Computed values

CdGePSb (I2$_{1}$2$_{1}$2$_{1}$) (on the lattice of CdGePAs) was studied in r2SCAN, where its lowest optical phonon frequency at Γ (imaginary shown as negative) equals 18.96 1/cm. InGaSe$_{2}$ (Cc) was studied in r2SCAN (remark: doubtful), where its electron band mass equals 0.26 mₑ. Within r2SCAN, CaGa$_{2}$Se$_{2}$Te$_{2}$ (Cccm) (remark: without LO-TO splitting) is found to have a highest-frequency Γ mode without LO–TO splitting of 268 1/cm. Within vdW-DF3-opt2, Rb$_{2}$AuBr (Fm$\bar{3}$m) is found to have a B$_{0}$ of 17 GPa.